Formula & Case & Functional & Remark & Log10 of the uptake rate on WC(0001) over that on HfO2 (250 °C) & Log10 of the uptake rate on WC(0001) over that on HfO2 (400 °C) & Log10 of the uptake rate on WC(0001) over that on HfO2 (550 °C) \\
\hline
bare WC(0001), ending in W versus amorphous HfO2 with 6.7 OH per nm² & initial uptake of MoO2Cl2 with no inhibitor, precursor at 10 Pa & transition-state theory on r²SCAN+rVV10 (no better than guessing on published processes) & this method missed its lab check on sticking probabilities; first steps on ideal surfaces, not a film's selectivity; one patch of a glass that a learned potential made; this approach missed its lab check on selectivity; uptake on WC(0001) may be too high & 0.0 & 0.0 & 0.0 \\